WC predicts that rock-salt AlSb [Fm-3m] has a N(E) within ~0.4 eV of E_F of 0.524 states/eV per atom.

GGA-PBE predicts that Mn4HgO8 [C2/m] (on the lattice of Mn4ZnO8) (remark: doubtful) has a N(E) within ~0.4 eV of E_F of 0.403 states/eV per atom and a spin polarization P close to the Fermi level of 37.53 %.

PW91 gives MnLa2Ba2O6 [I4/mmm] (uniaxial [110] strain of -1.5%) (remark: doubtful) a N(E) within ~0.4 eV of E_F of 0.198 states/eV per atom and a spin polarization P close to the Fermi level of -31.98 %.

r2SCAN+rVV10 predicts that Al3CuNiCo [Cmcm] (under 6 GPa) has a N(E) within ~0.4 eV of E_F of 0.451 states/eV per atom.